Computed values

Q: What does transition-state theory on rev-vdW-DF2//r2SCAN+rVV10 (no better than guessing on published processes) give for the initial uptake of Mo(CO)6 after the inhibitor (dimethylamino)trimethylsilane (100 Pa; a layer with a one-molecule gap in each cell wherever it stays) on bare W(110) vs. amorphous Si₃N₄ (4.3 nm⁻² NH₂, 4.3 nm⁻² NH) (precursor at 10 Pa) (remark: this method missed its lab check on sticking probabilities; first steps on ideal surfaces, not a film's selectivity; one patch of a glass that a learned potential made; the slab has a lower form; this approach missed its lab check on selectivity; uptake on W(110) may be too high)?
A: The log10 of the uptake selectivity for W(110) over Si₃N₄ (ratio of rates) at 150 °C is 13.2, the log10 of the uptake selectivity for W(110) over Si₃N₄ (ratio of rates) at 250 °C is 11.5 and the log10 of the uptake selectivity for W(110) over Si₃N₄ (ratio of rates) at 350 °C is 10.3.